Calculated properties

Formula & Space group & System & Theory & Remark & Result & experimental value \\
\hline
CdSnTe2 & R-3m & - & HSE06 hybrid DFT & - & volume 30 Å³/atom & - \\
HfZrSe2Te2 & P2/m & - & r²SCAN+D3(BJ) & - & energy of formation -1.3 eV/atom & - \\
Ti₂IrSi₃ & P4/mmm & in the unit cell of Ru₂IrSi₃ & TM & - & calculated band gap 0.0 eV & - \\
TiPt₆Pd & P4/mmm & pressurized to 10 GPa & DFT (PBEsol) & - & lowest optical phonon at the zone centre (negative if imaginary) 93.28 cm⁻¹ & - \\
NaCuC₂ & P4/mmm & +2% biaxial strain parallel to (110), zero out-of-plane strain & r²SCAN+D4 & - & calculated smallest direct gap 1.243 eV & - \\
AlP (aluminum phosphide) & P4₂/mnm & - & HSE06 hybrid DFT & - & calculated band gap 2.5 eV & AlP (sphalerite, F-43m): band gap 2.5 eV (298 K) \\
BiScSeTe2 & R-3m & - & rVV10 & - & volume 31 Å³/atom & - \\
Ca₃WO₆ (tricalcium tungstate) & C2/m & - & DFT-LDA & doubtful & hole mass (harmonic mean over directions) 4.309 m_e & - \\
Cd₂Zn₂STe₃ & Amm2 & - & r2SCAN meta-GGA & - & energy of formation -0.6 eV/atom & - \\
Ti₃Cr₂ & R3̄m & - & LAK & - & energy of formation 0.2 eV/atom & - \\
Co₂TiSi₂ & I4/mmm & - & HSE12s & - & volume 12 Å³/atom & - \\
HfTiSe₃Te & P3m1 & - & rVV10 & - & elastic constant C33 43.53 GPa; elastic constant C44 12.43 GPa; Poisson's ratio (Hill average) 0.247 & - \\
Co₂HfSi₂ & I4/mmm & +2% biaxial strain parallel to (110), zero out-of-plane strain & DFT (PBEsol) & - & density of states within about 0.2 eV of the Fermi level 0.533 states/eV per atom; energy relative to the unstrained cell 15.49 meV/atom; mean in-plane stress, positive in tension 9.107 GPa & - \\
LuNiSiN & P4/nmm & - & HSE06 hybrid DFT & - & calculated band gap 0.0 eV & - \\
B2 RhAl & Pm-3m & +2% biaxial strain in the (111) plane & r2SCAN meta-GGA & - & volume 14 Å³/atom & - \\
Cs₂KZrOF₅ & I4mm & - & DFT (PBEsol) & - & lowest optical phonon at the zone centre (negative if imaginary) -31.06 cm⁻¹ & - \\
CrBiO4 & C2/c & - & DFT-LDA & doubtful: it includes the strain energy of another functional's geometry & energy of formation -1.7 eV/atom & - \\
NaGaGeO₄ & I4̄ & - & DFT (PBEsol) & - & hole mass (harmonic mean over directions) 2.679 m_e; shear modulus (Hill average) 23.07 GPa; Young's modulus (Hill average) 59.59 GPa; elastic constant C11 90.82 GPa; elastic constant C12 32.62 GPa & - \\
Y₅ScSe₃S₃ & Cm & - & PET-OMat-S (machine-learned potential) & - & energy of formation -1.9 eV/atom & - \\
Ge5SSeTe3 & Cm & +2% biaxial strain in the (001) plane, other dimensions held & HSE06 hybrid DFT & - & lowest optical phonon at the zone centre (negative if imaginary) 29.61 cm⁻¹ & - \\
Al₃P₂Sb & I4̄m2 & in the unit cell of Al₃P₂As & HSE06 hybrid DFT & - & calculated band gap 1.5 eV & - \\
KRhF₆ & R3̄ & pressurized to 20 GPa & PET-OMat-S (machine-learned potential) & - & volume 11 Å³/atom & - \\
Hf2SnGeO8 & Cmmm & - & DFT-LDA & doubtful: it includes the strain energy of another functional's geometry & energy of formation -2.9 eV/atom & - \\
In₅NAs₄ & R3m & - & AM05 & - & density of states within about 0.2 eV of the Fermi level 0.091 states/eV per atom & - \\